Calculated properties

the aqueous cleavage of the Si-H bond of SiHF2-H by HF2⁻, 3 further explicit waters, etchant at 1 mol/L, associative path by ωB97M-V/SMD//B3LYP-D4 (remark: this method missed its lab check; the change with temperature is unreliable) -> Gibbs energy barrier at 80 °C (largest rise from the reactants or any minimum reached first) 42.2 kJ/mol, log10 of the Eyring rate per bond in s⁻¹ (80 °C, 1 mol/L of etchant) 6.6
amorphous SiO2 surface model (OH coverage = 4.1 nm⁻²), band of the antisymmetric C-H stretch of CH3 bonded to C (4 modes per cell) at the reacting site after the step O-H* + O-Hf(NEtMe)3* → (O)2Hf(NEtMe)2* + HNEtMe (earlier: Hf(NEtMe)4 binds at O-H and loses NEtMe as HNEtMe), 1.5 nm² cell by r2SCAN+rVV10 (remark: such values missed their lab check in r2SCAN+rVV10; one small patch, and a learned potential made the glass; the product may have lower forms) -> harmonic wavenumber of the band's lowest mode 3094 cm-1, harmonic wavenumber of the band's highest mode 3114 cm-1, harmonic wavenumber (as seen by a field normal to the surface) 3095 cm-1, harmonic wavenumber (as seen by a field parallel to the surface) 3102 cm-1
rupture of the Si–O linkage of Si(OSiH3)F2-OSiH3 (a molecular model of SiO2) on attack by HF together with CH3COOH in water, 3 further explicit waters, etchant at 1 mol/L, its parts already together, an alternative to the lowest path found, associative path by r2SCAN-D4/SMD//B3LYP-D4 (remark: this method missed its lab check) -> Gibbs energy barrier at 25 °C (largest rise from the reactants or any minimum reached first) 40.2 kJ/mol
BH2F* on W(110) by detailed balance with unit sticking on rev-vdW-DF2 (remark: this method missed its lab check on binding energies) -> log10 of the desorption rate constant in s⁻¹ (200 °C) -6.4, log10 of the desorption rate constant in s⁻¹ (300 °C) -2.3, log10 of the desorption rate constant in s⁻¹ (400 °C) 0.5
C54 TiSi2 (011) twin boundary with Zn substituting for Ti, 0.88 solute atoms per nm², with a the shortest axis and c the longest by r2SCAN (remark: not checked against measurements) -> segregation energy from the same sort of site in bulk TiSi2 (negative if bound) (most stable site) -0.64 eV
α-AlF3(01-12), 5c site, reaction Al* + 3 F* + 3 SiCl4(g) → Al vacancy + AlCl3(g) + 3 SiFCl3(g) at a top Al atom (originally bonded to 5 F), 1.92 nm² cell by rev-vdW-DF2//r2SCAN+rVV10 (remark: r2SCAN+rVV10 missed its lab check on which materials etch) -> overall reaction energy per atom removed 4.04 eV
unsupported 6-cation-layer ZrO2 (001) slab cleaved from the monoclinic P21/c phase, with 2 × (O replaced by 2 F) on each face per 27 Å² cell by HSE06 on r2SCAN+rVV10 geometries (remark: not checked against measurements) -> surface energy (mean of both faces, relative to the crystal and free HF and H2O at 0 K) -1.0 J/m², energy relative to the bulk monoclinic (P21/c) phase and free HF and H2O at 0 K -271.9 meV per cation, energy change from the bare film (per O replaced by 2 F, taking up HF and giving off H2O, negative if favorable) -2.053 eV, magnitude of the difference between its faces' vacuum levels 0.00 eV, change in ionisation energy from the bare film (from the bulk band edge, mean of both faces) 1.84 eV
Mo (Im-3m), He migration by the interstitial mechanism, at the highest saddle for diffusion in three dimensions, He next to 3 Mo by r2SCAN -> vibrational energy ħω of He in the fixed host (lower of two modes across the path) 75 meV, vibrational energy ħω of He in the fixed host (higher of two modes across the path) 79 meV
clean (111) surface of copper, reaction SiMe3Cl → SiMe3* + Cl* (SiMe3Cl = chlorotrimethylsilane), 0.88 nm² cell by r2SCAN+rVV10 -> Bader charge of the reacting Cu atom at the transition state -0.01 e, Bader charge of the reacting Si atom at the transition state 2.65 e, Bader charge of the reacting Cl atom at the transition state -0.65 e
interstitial N at the coincidence interface of C54 TiSi2(001) with Ta-terminated WC-type TaN(0001), one solute atom per 1.38 nm², matched at 7:19 surface cells, rotated by 4.2°, TaN strained by -1.2% and -1.8%, with a the shortest axis and c the longest by r2SCAN (remark: not checked against measurements; an idealized interface, with no sites tried inside the TaN; the host has moments that may be an artifact) -> segregation energy from an interstitial site in bulk TiSi2 (negative if bound) (most stable site) -2.27 eV
gas-phase ion-pair formation e⁻ + SnCl2(py) → SnCl(py)⁺ + Cl⁻ + e⁻, py: pyridine by B2GP-PLYP-D3(BJ)//ωB97X-D3(BJ) (remark: not checked against measurements) -> thermochemical threshold energy at 0 K 6.25 eV
cleavage of iodine from surface-bound SiF3I, with SiF3 and I both staying adsorbed, on NbSi2(10-12) terminated by silicon by rev-vdW-DF2 (remark: this method missed its lab check) -> activation barrier from the adsorbed reactant 0.13 eV, energy of the transition state relative to the gas-phase reactant -0.22 eV